{"formula": "SrPd3CuAg", "sg": "P63/mmc", "xc": "revTPSS", "remark": "doubtful: it includes the strain energy of another functional's geometry", "formation energy [eV per atom]": -0.25}
{"formula": "HfNiGe", "sg": "P63mc", "xc": "BEEF-vdW", "remark": "doubtful: it includes the strain energy of another functional's geometry", "formation energy [eV per atom]": -0.68}
{"formula": "Mg2PbSiP4", "sg": "I-4", "xc": "PET-OMat-S+D3(BJ) (machine-learned potential)", "formation energy [eV per atom]": -0.24}
{"formula": "TiPt", "sg": "P4/mmm", "xc": "PET-MAD-S 1.6 (machine-learned potential)", "formation energy [eV per atom]": -0.97}
{"formula": "TaNb2Mn3", "sg": "P4/mmm", "xc": "DFT-r2SCAN", "formation energy [eV per atom]": -0.04}
{"formula": "Nb2RuAl3", "sg": "P63/mmc", "xc": "DFT-r2SCAN", "formation energy [eV per atom]": -0.54}
{"formula": "Y4CSeS", "sg": "Imma", "xc": "PET-OMAD-S (machine-learned potential)", "formation energy [eV per atom]": -1.30}
{"formula": "CsClF6", "sg": "R-3", "xc": "SevenNet-l3i5 (machine-learned potential)", "formation energy [eV per atom]": -1.28}
{"formula": "Ta6Nb6PdPt3", "sg": "R3", "xc": "MACE-MPA-0 (machine-learned potential)", "formation energy [eV per atom]": -0.35}
{"formula": "zirconium(IV) sulfide", "sg": "R-3m", "xc": "r2SCAN+D3(BJ)", "formation energy [eV per atom]": -1.88, "measured": "ZrS2 (P-3m1): formation enthalpy -135.3 kcal/mol (298 K)"}
{"formula": "MgZn3SSe3", "sg": "P3m1", "xc": "r2SCAN+SOC", "remark": "doubtful: it includes the strain energy of another functional's geometry", "formation energy [eV per atom]": -1.01}
{"formula": "LaAuGe", "sg": "P-6m2", "xc": "PBEsol+D3(BJ)", "remark": "doubtful: it includes the strain energy of another functional's geometry", "formation energy [eV per atom]": -0.85}